Zn2SnSiAs3P (P1); LDA; hole mass (harmonic mean over directions) 0.134 m_e